Calculations on thermal atomic layer deposition of Ru on Ru(10-11) using RuCp2 and HCOOH (doses: 10 Pa for 2 s then 100 Pa for 10 s, with 5 s purges) with a mean-field microkinetic model on rev-vdW-DF2 (worse than guessing on published processes) (remark: this model missed its lab check; the model has no sink for the precursor's carbon, so any that stays limits growth; rests on which adsorbates are assumed to crowd each other; the precursor may go on decomposing, so the real window may end far lower; the film may be impure) yield a lower bound of the atomic layer deposition temperature window, scanned over 50–400 °C of 350 °C. With a mean-field microkinetic model on optB88-vdW//rev-vdW-DF2 (worse than guessing on published processes), we obtain for the CoSi2 film grown by thermal ALD from sequential CoCl2 and SiH2Cl2 exposures, in that order, on Co/Si-terminated CoSi2(110) (doses: 10 Pa for 2 s then 100 Pa for 10 s, with 5 s purges) (remark: this model missed its lab check; growth may be false or begin too cold, as the functionals may put it too far downhill; growth from the precursor alone may be false; some by-products' volatility is assumed; saturation is unsure, as dense layers rebuild the surface; a dose's limit may be the assumed depth at some temperatures) a lower bound of the atomic layer deposition temperature window, scanned over 50–400 °C of 75 °C and an upper bound of the ALD temperature window, 50–400 °C scan of 150 °C.